TiS2 (#164), 2D sheet, 5 layers; RPBE; DOS near EF (about ±0.2 eV): 0.163 states/eV per atom
ordered TiSi0.5Ge0.5 (#12), (100) facet, 8.9 Å film; WC; DOS near EF (about ±0.2 eV): 0.720 states/eV per atom
W5Mo2 (#12), (001) facet, 15.8 Å film; optB88-vdW; DOS near EF (about ±0.2 eV): 0.690 states/eV per atom
AuGa (#62), (010) facet, 7.5 Å film; DFT-PBEsol (remark: doubtful); DOS near EF (about ±0.2 eV): 0.395 states/eV per atom